First-principles data

We ran GGA-PBEsol on monoclinic InGa2BSb4 (space group Pm) and found that its energy of formation is 0.16 eV per atom.

We ran rVV10 on BeMn2O8 (space group P-3m1) and found that its mean electron mass is 2.59 electron masses.

When InAl4Sb4P (space group Cm) is calculated with r2SCAN+rVV10 (remark: doubtful: it includes the strain energy of another functional's geometry), the energy of formation is -0.28 eV per atom.

We ran GGA-PBEsol on tetragonal CaMgS2 (space group P4/mmm) and found that its lowest optical phonon at the zone centre (negative if imaginary) is 113.0 cm⁻¹, its mean electronic relative permittivity is 5.548, its mean lattice thermal conductivity at 300 K is 5.510 W/(m K), its lattice thermal conductivity across the c axis at 300 K is 5.759 W/(m K), its lattice thermal conductivity along the c axis at 300 K is 5.011 W/(m K) and its mean lattice thermal conductivity at 300 K with a single isotope of each element is 5.575 W/(m K).